First-principles data

Calculations on Rb2Cu(SO4)2·6H2O (P21/c) with r2SCAN+U yield a magnetic moment per atom of 0.03 Bohr magnetons per atom.

With r2SCAN+U, we obtain for BaGa2UBr8 (P2/m) a magnetic moment per atom of 0.17 Bohr magnetons per atom.

Calculations on orthorhombic AgNi2CoF8 (No. 65) with r2SCAN+U yield a magnetic moment per atom of 0.00 Bohr magnetons per atom.

Calculations on trigonal NaAmPO4 (No. 156) with DFT-r2SCAN yield a magnetic moment per atom of 1.00 Bohr magnetons per atom.

Calculations on tetragonal HfTi2Zn3 (No. 123) with DFT-r2SCAN yield a magnetic moment per atom of 0.00 Bohr magnetons per atom.

Calculations on monoclinic CsNpBS4 (No. 11) with DFT-r2SCAN yield a magnetic moment per atom of 0.43 Bohr magnetons per atom.

With r2SCAN+rVV10, we obtain for K2CeSbSe4 (P2/m) a magnetic moment per atom of 0.00 Bohr magnetons per atom.

Calculations on tetragonal Y2Sc2Sn2O (No. 139) with DFT-r2SCAN yield a magnetic moment per atom of 0.23 Bohr magnetons per atom.

With DFT-r2SCAN, we obtain for orthorhombic GdC6N9 (No. 63) a magnetic moment per atom of 0.44 Bohr magnetons per atom.

With r2SCAN+rVV10, we obtain for monoclinic CsVS2 (No. 15) a magnetic moment per atom of 0.00 Bohr magnetons per atom.

Calculations on K3PuCl6 (R-3) with r2SCAN+rVV10 yield a magnetic moment per atom of 0.50 Bohr magnetons per atom.

Calculations on LiHgPu2O8 (Cmmm) with DFT-r2SCAN yield a magnetic moment per atom of 0.25 Bohr magnetons per atom.

With r2SCAN+U+rVV10, we obtain for monoclinic CsFe2Br8 (No. 12) a magnetic moment per atom of 0.00 Bohr magnetons per atom.

Calculations on tetragonal FeBi2 (No. 140) with DFT-r2SCAN yield a magnetic moment per atom of 0.00 Bohr magnetons per atom.

With DFT-r2SCAN, we obtain for tetragonal W4Cr3 (No. 139) a magnetic moment per atom of 0.00 Bohr magnetons per atom.

Calculations on black dioptase (CuSiO3) (R-3) with DFT-r2SCAN yield a magnetic moment per atom of 0.00 Bohr magnetons per atom.

With DFT-r2SCAN, we obtain for monoclinic EuPd2(SO4)4 (No. 12) a magnetic moment per atom of 0.22 Bohr magnetons per atom.

Calculations on tetragonal La5In2Bi (No. 140) with DFT-r2SCAN yield a magnetic moment per atom of 0.01 Bohr magnetons per atom.

With r2SCAN+U, we obtain for orthorhombic Rb2KMnO4 (No. 44) a magnetic moment per atom of 0.25 Bohr magnetons per atom.

With r2SCAN+rVV10, we obtain for Cs2PaBr6 (Fm-3m) a magnetic moment per atom of 0.11 Bohr magnetons per atom.

With r2SCAN+U, we obtain for ZnCoF6 (R-3) a magnetic moment per atom of 0.00 Bohr magnetons per atom.

With r2SCAN+rVV10, we obtain for HfCuBi (Pmma) a magnetic moment per atom of 0.00 Bohr magnetons per atom.

With DFT-r2SCAN, we obtain for hexagonal La2IrAl3 (No. 194) a magnetic moment per atom of 0.04 Bohr magnetons per atom.

With r2SCAN+U+rVV10, we obtain for Sn2VBr6 (P21/c) a magnetic moment per atom of 0.33 Bohr magnetons per atom.